## aminated monoclinic HfO2(001), with 3.8 bridging NH2 and 3.8 bridging OH per nm², then modified (added HCl: 1.9 per nm²), recoil ejection of Cl from the surface, kick along the outward normal to the Cl atom, which has 2 Cl-Hf bonds to the surface and lies 0.96 Å below the highest atom, 1.06 nm² cell at 0 K
RPBE on r²SCAN geometries results
remark: not checked against measurements
energy to remove a neutral Cl atom to infinity without relaxation: 4.88 eV

## Si0.5Ge0.5(100)-(2×1), with one H on each dimer atom, then modified (added O: 13.1 per nm²), recoil ejection of SiO from the surface, kick along the outward normal to the group SiO as a whole with ligands that it shared with its neighbours, which has 3 Si-O and 1 O-Si bonds to the surface and whose Si lies 4.83 Å below the highest atom, 1.22 nm² cell at 0 K
r²SCAN+rVV10 on r²SCAN geometries results
remark: not checked against measurements
energy cost of removing a neutral SiO group with both fragment and surface held rigid: 15.98 eV